Calculated properties

Q: What does GGA-PBEsol give for a (110)-oriented TaRhAl2 surface (No. 123) (16.5-Å-thick slab)?
A: The surface formation energy is 2.22 J m-2.

Q: What does MACE-MPA-0 (machine-learned potential) give for a neutral C_i center in NbO-type MoN (24-site supercell, μ_Mo at the Mo-rich limit)?
A: The defect formation energy is -0.05 eV.

Q: What does GGA-PBEsol give for the (100) surface of Ag8Al (I4/mmm) (4.3 Å film)?
A: The surface formation energy is 1.20 J m-2.

Task: estimate the r²SCAN result for SrYO (No. 12).
Answer: lattice parameter a 25.30 Å, lattice parameter b 3.996 Å, unit-cell parameter c 7.843 Å, D_calc 3.227 g/cm³, mean nearest-neighbour (NN) spacing 2.812 Å and conventional unit cell angle β 91.81 deg